First-principles data

| Compound | Symmetry | Theory | Volume [Å³/atom] |
|---|---|---|---|
| La2GaN3 | #15 | r2SCAN | 15.6 |
| antiperovskite Y3SnC | - | r2SCAN | 23.3 |
| ordered Mg0.25Hg0.5Zn0.25Se | #82 | r2SCAN+rVV10 | 26.4 |
| NaNb2Te4 | #156 | r2SCAN+rVV10 | 27.2 |
| ZnRuO4 | #13 | r2SCAN | 10.6 |
| Ho5Tl4 | #193 | r2SCAN+rVV10 | 26.8 |
| ZrTaOs | Imma | r2SCAN | 18.4 |
| AcMgPb | #139 | r2SCAN | 32.2 |